## amorphous HfO2 surface at a coverage of 6.7 OH per nm², Hf atom (in Cl3Hf; bonded to 3 Cl, and to 2 O of the surface) of the adsorbed product of the step O-H* + HfCl4 → O-HfCl3* + HCl, coverage 0.84 per nm²
PBEsol ΔSCF on r2SCAN+rVV10 geometries results
remark: not checked against measurements; one small patch, and a learned potential made the glass; the product may have lower forms; less sure for a transition metal in a compound
XPS chemical shift of Hf 4f7/2 vs. Hf bonded to 4 Cl in HfCl4(g): -3.06 eV

## (101) face of alpha-cristobalite SiO2 carrying 4.9 hydroxyls per square nanometre as single silanols, Hf atom (bonded to 4 Cl, and to 2 O of the surface) of intact adsorbed HfCl4, coverage 0.61 per nm²
HSE06 ΔSCF on r2SCAN+rVV10 geometries results
remark: not checked against measurements; less sure for a transition metal in a compound
XPS chemical shift of Hf 4f7/2 vs. Hf bonded to 4 Cl in HfCl4(g): -0.78 eV